Simulation summary

RuSi (Pm-3m), Cl at an interstitial site
functional: r2SCAN
Ω_rel (supercell size: 216 sites): 28.1 Å³
nearest defect atom–Si distance: 2.11 angstrom
Bader charge of the Cl defect atom: -1.09 e

HfO4Zr (Pc), vacancy–F complex (v_Zr–F_O), ordered alloy, lowest-energy configuration for each charge state
functional: r2SCAN
remark: not checked against measurements
trace of the relaxation volume tensor for q = -3, EF at the VBM: 6.6 Å³
trace of the relaxation volume tensor for q = -3, EF at the CBM: 0.4 Å³
∂E^f/∂ε_biax, (001) plane, tensile ε > 0, q = -3, EF = VBM: -43 meV/%
dE^f/dε under [100] uniaxial tension, charge state -3, EF = EV: 40 meV/%

Al2Y (Fd-3m), missing Al atom
functional: r2SCAN
Ω_rel (supercell size: 192 sites): -2.2 Å³
shortest vacancy–Al distance: 2.75 angstrom

monoclinic Ga2O3, Nb atom occupying a Ga lattice site, charge-state-specific ground-state geometry
functional: DD-r2SCAN
remark: not checked against measurements
trace of the relaxation volume tensor for q = +2, EF at the VBM: 5.9 Å³
trace of the relaxation volume tensor for q = +2, EF at the CBM: 20.3 Å³
∂E^f/∂ε_biax, (001) plane, tensile ε > 0, q = +2, EF = VBM: -71 meV/%
dE^f/dε under [100] uniaxial tension, charge state +2, EF = EV: 4 meV/%